Simulation summary

Within r²SCAN+rVV10, Na2RhCdIn (R3m) is found to have a formation energy from the elements of -0.12 eV per atom.

CsInBr3 (Fm-3m, No. 225) was studied in r²SCAN, where its atomic volume equals 38.3 Å³/atom.

NaRhAs (P21/c, No. 14) was studied in r²SCAN, where its formation energy from the elements equals -0.58 eV per atom.

RhSbAs (P21/c, No. 14) was studied in r²SCAN, where its ρ equals 8.41 g cm⁻³, its E_hull (compound itself excluded from the hull) equals -24 meV/atom and its cohesive energy per atom equals 4.18 eV per atom. As measured, it has a density of 8.55 g/cm³ (arsenopyrite, 298 K).

Within r²SCAN, Sr2Ag2I (P-6m2) is found to have a formation energy from the elements of -0.77 eV per atom.

Ba2AlWO6 (Fm-3m, No. 225) was studied in r²SCAN, where its atomic volume equals 12.5 Å³/atom.

La2SeS2 (Pnma, No. 62) was studied in r²SCAN, where its ρ equals 5.32 g cm⁻³ and its E_hull (compound itself excluded from the hull) equals -5 meV/atom.

Cu5ScS4 (P-42m, No. 111) was studied in r²SCAN, where its ρ equals 4.87 g cm⁻³, its E_hull (compound itself excluded from the hull) equals 122 meV/atom and its cohesive energy per atom equals 4.14 eV per atom.

Within r²SCAN, CaPt2Ge2 (P4/nmm) is found to have a formation energy from the elements of -0.83 eV per atom.

Within HSE, RbCdAuS2 (Pcca, No. 54) is found to have a calculated minimum direct band gap of 3.37 eV.

Within GGA-PBE, Rb2HgTe2 (Ibam) is found to have an atomic volume of 43.8 Å³/atom.

Within HSE, K2AgAuO4 (Amm2, No. 38) is found to have a calculated E_gap of 2.30 eV.